First-principles data

La2Yb2Te5 (Pnma) | r²SCAN+rVV10 | volume 32.8 A^3/atom